the reaction MoOI* → MoO* + I* on Si-terminated hexagonal MoSi2(10-11) by rev-vdW-DF2 -> TS Mo···I distance (bond cleavage) 3.54 Å, ν<sub>imag</sub> of the transition state (magnitude, slab frozen) 37 cm⁻¹, total net Bader charge of the adsorbed species in the TS geometry -1.22 e, zero-point energy correction to the forward activation energy -0.01 eV